DFT results

Task: estimate the ωB97M-V/SMD//B3LYP-D4 result for In–O bond cleavage in InF₂(H₂O)-OIn(OH)₂(H₂O) (a cluster model of In₂O₃) by H₂O₂ in aqueous solution with the reagent's O–O bond left intact (extra explicit waters: 3, etchant: 1 M, path: new group binds to the metal first) (remark: this method missed its lab check; a structure keeps a stray imaginary mode; includes the metal's uptake of water; the metal may hold too few waters; forms with a further bridge, which can be much lower, were left out).
Answer: electronic energy of the third transition state relative to the separated reactants (In-O breaks) -88.2 kJ/mol

Task: estimate the ωB97M-V/SMD//B3LYP-D4 result for the aqueous cleavage of the In-P bond of In(OH)2(H2O)-PH2 (a cluster model of InP) by HF (6 further explicit waters, etchant at 1 mol/L, a path on which the metal first binds the new group) (remark: this method missed its lab check; no saddle was found, so a constrained structure stands in for it; includes the metal's uptake of water; the metal may hold too few waters).
Answer: electronic energy of the third transition state relative to the separated reactants (In-P breaks) -78.9 kJ/mol

Q: What does ωB97M-V/SMD//B3LYP-D4 give for the wet-etch step in which HF, together with H₃PO₄, breaks the Si-O bond of Si(OH)₂F-OH in water (associative mechanism, 3 additional explicit waters, preformed etchant complex at 1 mol/L) (remark: this method missed its lab check)?
A: The electronic energy of the third transition state relative to the separated reactants (Si-O breaks) is -50.0 kJ/mol and the electronic energy of the product complex relative to the separated reactants is -62.6 kJ/mol.